Within r2SCAN+rVV10, CrCsP2Se5S2 in #5 is found to have a Bader volume averaged over Cs sites of 38.3 Å³, a Bader volume averaged over Cr sites of 10.6 Å³, a Bader volume averaged over P sites of 13.6 Å³, a Bader volume averaged over Se sites of 32.3 Å³ and a Bader volume averaged over S sites of 30.6 Å³.